r²SCAN+rVV10//rev-vdW-DF2 gives MoOCl₃* on O-precovered Mo(110), 10.7 O nm⁻² (lateral cell area: 1.12 nm²) (remark: the same calculation in rev-vdW-DF2 missed its lab check on clean surfaces; the layer rearranges into a higher form than its reference, and a lower one may exist; an adsorbed state may be short-lived; it may split as it lands; a ligand has nearly left the adsorbed molecule; the layer has a lower arrangement that the search missed) an adsorption energy (negative if bound) of -3.55 eV and a change in adsorption energy from the clean surface (positive if weaker) of 2.27 eV.